First-principles data

sX-LDA gives a Ti atom occupying a Hf lattice site in a sheet of HfS2 (25% Ti) a calculated widest gap near the Fermi level of 1.130 eV and a calculated gap between filled and empty levels of 1.130 eV.
HSE06 predicts that zinc-blende AlAs (F-43m) has a calculated widest gap near the Fermi level of 2.142 eV and a calculated gap between filled and empty levels of 2.142 eV. In experiments on it, the band gap is 2.16 eV (cubic, indirect).
GW (G₀W₀@r2SCAN) gives AgPS (Pnma) a calculated widest gap near the Fermi level of 0.781 eV and a calculated gap between filled and empty levels of 0.781 eV.
HSE06 predicts that ordered Cd0.625Hg0.375Te (P-4) has a calculated widest gap near the Fermi level of 0.879 eV and a calculated gap between filled and empty levels of 0.879 eV.